DFT results

compound	space group	method	remark	magnetic moment per atom [μB per atom]
AsCd3Cl3	Pnma	r2SCAN+rVV10	-	0.0
Mg2TiZr2	I4/mmm	r²SCAN	-	0.0
AlGeTe	R-3m	r²SCAN	-	0.0
KInBr4	Pnna	HSE	-	0.0
SrGa2P2	R-3m	r2SCAN+rVV10	-	0.0
BCu2GaS4	I-42m	r²SCAN	-	0.0
CoGa5Tb	P4/mmm	GGA-PBEsol	4f moments left out	0.0
Ag2Cl6Tc	R-3	r2SCAN+rVV10	-	0.0